Calculated properties

According to MACE-MPA-0 (machine-learned potential), Al2AsGaIn3N5 (Cm) (-1% uniaxial strain along [010]) has a strain energy of 0.574 meV/atom and a σ (uniaxial, tension positive) of -1.237 GPa.
According to AM05, Ni3Sn-type InTi3 (+0.5% uniaxial strain along [1-100]) has a DOS within ~0.2 eV of EF of 0.995 states/eV per atom.
According to PBEsol+DMFT, Mo2Sb3 (R-3c) has a maximum PM-phase persistent d-shell moment of 0.293 Bohr magnetons, a largest instantaneous d-electron local moment of 1.802 Bohr magnetons and a quasiparticle mass enhancement 1/Z of 1.209.
At the PET-OMAD-S (machine-learned potential) level, W4Al3 (I4/mmm) shows an E_form of -0.1 eV atom⁻¹.
At the rev-vdW-DF2 level, AlCuO5Sc2 (P3m1) shows a volume of 12 Å3/atom.
At the r2SCAN level, Se2SnSr (Cm) shows a minimum nearest-neighbour distance for Sn of 2.792 Å.
At the r2SCAN level, Al8NiPd7 (Cm) shows a mass per unit volume of 7.068 g/cm³, an average distance from each atom to its closest neighbor of 2.500 Å, a lattice parameter a of 12.05 Å, a b-axis length of 6.048 Å, a c-axis length of 8.902 Å and an angle β between the conventional lattice vectors a and c of 132.4 degrees.
According to PBEsol, AuCu2Hf2In2Ni (P-4m2) has an E_form of -0.3 eV atom⁻¹.
At the MACE-MPA-0 (machine-learned potential) level, NpCuPO (P4/nmm) shows an E_form of -1.6 eV atom⁻¹.
According to HSE06, O8PbSrW2 (I-4) has a volume of 15 Å3/atom.
At the r2SCAN level, Hg4SeTe4Zn (I-4m2) shows an E_form of -0.3 eV atom⁻¹.
At the LDA level, Fe6GaTl (P4/mmm) (+1.5% biaxial strain in the (001) plane, other dimensions held) shows a DOS within ~0.2 eV of EF of 0.526 states/eV per atom, a spin polarization near the Fermi level of -28.86 %, a maximum local spin moment of 2.446 Bohr magnetons, a MAE (positive for easy axis) of 0.051 meV/atom, a magnetocrystalline anisotropy constant K (K > 0 for an easy axis) of 0.654 MJ/m³ and an orbital moment of the most magnetic element of 0.075 Bohr magnetons.